First-principles data

[ωB97M-V//ωB97X-D3(BJ)] capture of a free electron by vapor-phase Rh(PF3)3 with dissociation to Rh(PF3)2⁻ + PF3 (remark: not checked against measurements): E_th (thermochemical, 0 K) = -1.14 eV
[r2SCAN-D4//ωB97X-D3(BJ)] gas-phase dissociative ionization e⁻ + BF3(py) → BF3⁺ + pyridine + 2 e⁻, py: pyridine (remark: not checked against measurements): E_th (thermochemical, 0 K) = 15.85 eV
[CCSD(T)//ωB97X-D3(BJ)] gas-phase negative ion formation via e⁻ + TaO(OH) → Ta(OH)⁻ + O (remark: not checked against measurements): E_th (thermochemical, 0 K) = 7.69 eV
[PBE0-D3(BJ)//ωB97X-D3(BJ)] gas-phase DEA reaction e⁻ + PtO → Pt + O⁻ (remark: not checked against measurements; includes a large, rough spin-orbit shift; a ground state's spin is unsure): E_th (thermochemical, 0 K) = 2.55 eV
[B2GP-PLYP-D3(BJ)//ωB97X-D3(BJ)] gas-phase dissociative electron attachment e⁻ + MeNH2 → CH2NH2 + H⁻, parent molecule: methylamine (remark: not checked against measurements): E_th (thermochemical, 0 K) = 3.32 eV
[PBE0-D3(BJ)//ωB97X-D3(BJ)] dissociative electron attachment to gas-phase MoCl3Br yielding Cl⁻ and MoCl2Br (remark: not checked against measurements): E_th (thermochemical, 0 K) = -0.08 eV
[CCSD(T)//ωB97X-D3(BJ)] gas-phase dissociative electron attachment e⁻ + AlH3(PMe3) → AlH2(PMe3) + H⁻ (remark: not checked against measurements): E_th (thermochemical, 0 K) = 2.86 eV
[ωB97M-V//ωB97X-D3(BJ)] gas-phase ion-pair formation e⁻ + Ru(allyl)Br → Ru(allyl)⁺ + Br⁻ + e⁻ (remark: not checked against measurements): E_th (thermochemical, 0 K) = 6.75 eV
[r2SCAN-D4//ωB97X-D3(BJ)] gas-phase dissociative ionization e⁻ + GeF4(NHMe2) → GeF4 + HNMe2⁺ + 2 e⁻ (remark: not checked against measurements): E_th (thermochemical, 0 K) = 8.99 eV
[B2GP-PLYP-D3(BJ)//ωB97X-D3(BJ)] the gas-phase dissociative ionization e⁻ + Ti(NH2)3(NMe2) → Ti(NH2)2(NMe2)⁺ + NH2 + 2 e⁻ (remark: not checked against measurements): E_th (thermochemical, 0 K) = 9.67 eV
[PBE0-D3(BJ)//ωB97X-D3(BJ)] the gas-phase dissociative ionization e⁻ + TiBr3 → TiBr2 + Br⁺ + 2 e⁻ (remark: not checked against measurements): E_th (thermochemical, 0 K) = 15.51 eV
[r2SCAN-D4//ωB97X-D3(BJ)] gas-phase ion-pair formation e⁻ + Si(OMe)2(OiPr) → Si(OMe)2⁺ + OiPr⁻ + e⁻ (remark: not checked against measurements): E_th (thermochemical, 0 K) = 9.58 eV
[r2SCAN-D4//ωB97X-D3(BJ)] gas-phase electron-impact dissociative ionization TaI4 + e⁻ → I⁺ + TaI3 + 2e⁻ (remark: not checked against measurements; includes a large, rough spin-orbit shift; a ground state's spin is unsure): E_th (thermochemical, 0 K) = 13.54 eV
[CCSD(T)//ωB97X-D3(BJ)] gas-phase dissociative electron attachment e⁻ + BEtCl2 → BCl2⁻ + C2H5 (remark: not checked against measurements): E_th (thermochemical, 0 K) = 2.95 eV
[r2SCAN-D4//ωB97X-D3(BJ)] gas-phase dissociative ionization e⁻ + FeCpMe(CO) → FeCp(CO)⁺ + CH3 + 2 e⁻ (remark: not checked against measurements; a ground state's spin is unsure): E_th (thermochemical, 0 K) = 9.28 eV
[CCSD(T)//ωB97X-D3(BJ)] gas-phase dissociative ionization e⁻ + SH(NEtMe) → SH + NEtMe⁺ (rearranged) + 2 e⁻ (remark: not checked against measurements): E_th (thermochemical, 0 K) = 7.72 eV